DFT results

Formula & Space group & Method & Result \\
\hline
LaZn & Pnma & r2SCAN & Im ε$_{inter}$ at ħω = 3 eV 7.0; Im ε$_{inter}$ at ħω = 5 eV 5.5 \\
intermetallic Ca$_3$Ga$_8$Al$_3$ & Immm & r2SCAN & Im ε$_{inter}$ at ħω = 0.5 eV 77; Im ε$_{inter}$ at ħω = 0.75 eV 51; Im ε$_{inter}$ at ħω = 1 eV 38; Im ε$_{inter}$ at ħω = 1.25 eV 34; Im ε$_{inter}$ at ħω = 1.5 eV 31; Im ε$_{inter}$ at ħω = 2 eV 32 \\
Y4GaSe3 & Pm-3m & r2SCAN & Im ε$_{inter}$ at ħω = 0.5 eV 19; Im ε$_{inter}$ at ħω = 0.75 eV 30; Im ε$_{inter}$ at ħω = 1 eV 26; Im ε$_{inter}$ at ħω = 1.25 eV 20; Im ε$_{inter}$ at ħω = 1.5 eV 12; Im ε$_{inter}$ at ħω = 2 eV 7.0 \\
intermetallic La$_6$CoPdPt$_2$ & R3 & r2SCAN & Im ε$_{inter}$ at ħω = 3 eV 9.1; Im ε$_{inter}$ at ħω = 5 eV 7.2 \\
Ta5W4Ir & P4/mmm & r2SCAN & Im ε$_{inter}$ at ħω = 0.5 eV 103; Im ε$_{inter}$ at ħω = 0.75 eV 72; Im ε$_{inter}$ at ħω = 1 eV 56; Im ε$_{inter}$ at ħω = 1.25 eV 43; Im ε$_{inter}$ at ħω = 1.5 eV 27; Im ε$_{inter}$ at ħω = 2 eV 20 \\
tantalum cobalt phosphide (Ta$_4$CoP) & I422 & r2SCAN & Im ε$_{inter}$ at ħω = 3 eV 17; Im ε$_{inter}$ at ħω = 5 eV 12 \\
YNi4Al & F-43m & r2SCAN & Im ε$_{inter}$ at ħω = 3 eV 10; Im ε$_{inter}$ at ħω = 5 eV 9.5 \\
La8PtIn2 & C2/m & r2SCAN & Im ε$_{inter}$ at ħω = 3 eV 10; Im ε$_{inter}$ at ħω = 5 eV 5.5 \\
intermetallic SrCaCu$_2$Zn$_2$ & P-3m1 & r2SCAN & Im ε$_{inter}$ at ħω = 3 eV 5.1; Im ε$_{inter}$ at ħω = 5 eV 2.8 \\
Th$_2$B$_2$C$_3$ & Pnnm & r2SCAN & Im ε$_{inter}$ at ħω = 3 eV 8.0; Im ε$_{inter}$ at ħω = 5 eV 8.7 \\
intermetallic PdGa$_3$ & Cmcm & r2SCAN & Im ε$_{inter}$ at ħω = 0.5 eV 37; Im ε$_{inter}$ at ħω = 0.75 eV 44; Im ε$_{inter}$ at ħω = 1 eV 51; Im ε$_{inter}$ at ħω = 1.25 eV 49; Im ε$_{inter}$ at ħω = 1.5 eV 39; Im ε$_{inter}$ at ħω = 2 eV 32 \\
intermetallic La$_2$Zn$_4$Al$_3$Sn & P-4m2 & r2SCAN & Im ε$_{inter}$ at ħω = 0.5 eV 68; Im ε$_{inter}$ at ħω = 0.75 eV 46; Im ε$_{inter}$ at ħω = 1 eV 35; Im ε$_{inter}$ at ħω = 1.25 eV 31; Im ε$_{inter}$ at ħω = 1.5 eV 30; Im ε$_{inter}$ at ħω = 2 eV 28 \\
intermetallic ZrFeZn$_4$ & F-43m & r2SCAN & Im ε$_{inter}$ at ħω = 3 eV 16; Im ε$_{inter}$ at ħω = 5 eV 9.8 \\
Hf2NbIr & P4/mmm & r2SCAN & Im ε$_{inter}$ at ħω = 3 eV 14; Im ε$_{inter}$ at ħω = 5 eV 14 \\
Pt$_4$Ge$_3$Si & Pm & r2SCAN & Im ε$_{inter}$ at ħω = 3 eV 17; Im ε$_{inter}$ at ħω = 5 eV 11 \\
iron cobalt indium nitride (Fe$_2$CoInN) & P4/mmm & r2SCAN & Im ε$_{inter}$ at ħω = 0.5 eV 25; Im ε$_{inter}$ at ħω = 0.75 eV 40; Im ε$_{inter}$ at ħω = 1 eV 27; Im ε$_{inter}$ at ħω = 1.25 eV 20; Im ε$_{inter}$ at ħω = 1.5 eV 20; Im ε$_{inter}$ at ħω = 2 eV 16 \\
intermetallic Mg$_3$IrIn$_3$ & P6$_3$/mmc & r2SCAN & Im ε$_{inter}$ at ħω = 3 eV 14; Im ε$_{inter}$ at ħω = 5 eV 5.9 \\
Y2PtCuAl4 & Amm2 & r2SCAN & Im ε$_{inter}$ at ħω = 0.5 eV 17; Im ε$_{inter}$ at ħω = 0.75 eV 19; Im ε$_{inter}$ at ħω = 1 eV 21; Im ε$_{inter}$ at ħω = 1.25 eV 29; Im ε$_{inter}$ at ħω = 1.5 eV 34; Im ε$_{inter}$ at ħω = 2 eV 23 \\
intermetallic Ta$_3$RuRh$_2$ & P4/mmm & r2SCAN & Im ε$_{inter}$ at ħω = 0.5 eV 85; Im ε$_{inter}$ at ħω = 0.75 eV 38; Im ε$_{inter}$ at ħω = 1 eV 21; Im ε$_{inter}$ at ħω = 1.25 eV 17; Im ε$_{inter}$ at ħω = 1.5 eV 19; Im ε$_{inter}$ at ħω = 2 eV 25 \\
intermetallic Sr$_2$YAu$_4$Ga$_3$ & P-4m2 & r2SCAN & Im ε$_{inter}$ at ħω = 0.5 eV 66; Im ε$_{inter}$ at ħω = 0.75 eV 57; Im ε$_{inter}$ at ħω = 1 eV 32; Im ε$_{inter}$ at ħω = 1.25 eV 21; Im ε$_{inter}$ at ħω = 1.5 eV 27; Im ε$_{inter}$ at ħω = 2 eV 16 \\
WMoRhPt & Pmmm & r2SCAN & Im ε$_{inter}$ at ħω = 3 eV 27; Im ε$_{inter}$ at ħω = 5 eV 13 \\
intermetallic La$_4$Pt$_3$Cu & Pm & r2SCAN & Im ε$_{inter}$ at ħω = 0.5 eV 63; Im ε$_{inter}$ at ħω = 0.75 eV 49; Im ε$_{inter}$ at ħω = 1 eV 34; Im ε$_{inter}$ at ħω = 1.25 eV 26; Im ε$_{inter}$ at ħω = 1.5 eV 18; Im ε$_{inter}$ at ħω = 2 eV 13 \\
intermetallic Sc$_5$Mg$_2$Cu$_2$Ag & P4/mbm & r2SCAN & Im ε$_{inter}$ at ħω = 3 eV 8.3; Im ε$_{inter}$ at ħω = 5 eV 8.6 \\
intermetallic Y$_3$Pd$_2$AuIn$_3$ & P-62m & r2SCAN & Im ε$_{inter}$ at ħω = 3 eV 11; Im ε$_{inter}$ at ħω = 5 eV 6.6 \\
intermetallic MoCo$_8$ & I4/mmm & r2SCAN & Im ε$_{inter}$ at ħω = 3 eV 23; Im ε$_{inter}$ at ħω = 5 eV 5.8 \\
intermetallic LaIr$_2$Sn$_2$ & P4/nmm & r2SCAN & Im ε$_{inter}$ at ħω = 3 eV 11; Im ε$_{inter}$ at ħω = 5 eV 8.2 \\
intermetallic MgZn$_4$Ga$_5$ & C2/m & r2SCAN & Im ε$_{inter}$ at ħω = 0.5 eV 108; Im ε$_{inter}$ at ħω = 0.75 eV 97; Im ε$_{inter}$ at ħω = 1 eV 67; Im ε$_{inter}$ at ħω = 1.25 eV 60; Im ε$_{inter}$ at ħω = 1.5 eV 50; Im ε$_{inter}$ at ħω = 2 eV 39 \\
Sb$_3$Te & Pmm2 & r2SCAN+rVV10 & Im ε$_{inter}$ at ħω = 3 eV 5.0; Im ε$_{inter}$ at ħω = 5 eV 1.7 \\
Y$_6$Sb$_5$Te & C2/m & r2SCAN+rVV10 & Im ε$_{inter}$ at ħω = 3 eV 10; Im ε$_{inter}$ at ħω = 5 eV 11 \\
magnesium nickel antimonide (MgNi$_7$Sb$_2$) & I4/mmm & r2SCAN & Im ε$_{inter}$ at ħω = 3 eV 9.6; Im ε$_{inter}$ at ħω = 5 eV 7.6 \\
gold indium tin antimonide (Au$_7$In$_2$SnSb$_2$) & C2/m & r2SCAN & Im ε$_{inter}$ at ħω = 3 eV 9.6; Im ε$_{inter}$ at ħω = 5 eV 4.7 \\
intermetallic LaCuAl & Pnma & r2SCAN & Im ε$_{inter}$ at ħω = 3 eV 11; Im ε$_{inter}$ at ħω = 5 eV 7.2 \\